| crystal | symmetry | case | theory | vacuum work function [eV] | measured |
|---|---|---|---|---|---|
| ZnSi2C2 | #166 | (0001) surface plane | r2SCAN meta-GGA | 3.93 | - |
| Pd3Zn4 | #71 | (0 0 1) surface plane | r2SCAN meta-GGA | 3.37 | - |
| HfCu4Si2 | #136 | (2 1 1) surface plane | r2SCAN meta-GGA | 4.57 | - |
| ScMnNi2 | #123 | (1 1 1) surface plane | r2SCAN meta-GGA | 3.91 | - |
| CoNi2Si6 | P-3m1 | (10-11) surface, no spin | r2SCAN meta-GGA | 4.96 | - |
| CaNi2Si2 | #139 | (1 0 3) surface plane, non-spin-polarized | r2SCAN meta-GGA | 3.83 | - |
| Hf2IrAl3 | #194 | (11-20) surface plane | r2SCAN meta-GGA | 4.06 | - |
| ScVCoB6 | #10 | (0 1 6) surface plane, non-spin-polarized | r2SCAN meta-GGA | 4.51 | - |
| DyAlB4 | #191 | (0001) surface plane | r2SCAN meta-GGA | 3.33 | - |
| CoZn2Al6 | #139 | (1 0 2) surface plane, non-spin-polarized | r2SCAN meta-GGA | 4.35 | - |
| 1T-molybdenum(IV) sulfide | - | (0001) surface plane | r²SCAN+rVV10 | 5.32 | MoS2 (P63/mmc): work function = 4.3 eV (undoped, before oxygen plasma treatment) |
| tantalum monophosphide | #187 | (11-20) surface plane | r2SCAN meta-GGA | 4.21 | - |
| TiNb2 | P-3m1 | (21-30) surface | r²SCAN+rVV10 | 4.29 | - |
| WPt | #51 | (0 0 1) surface plane | r2SCAN meta-GGA | 5.19 | - |
| Li6Pd5As | #189 | (10-10) surface plane | r2SCAN meta-GGA | 3.36 | - |
| V2Mo | #139 | (1 0 3) surface plane | r2SCAN meta-GGA | 4.76 | - |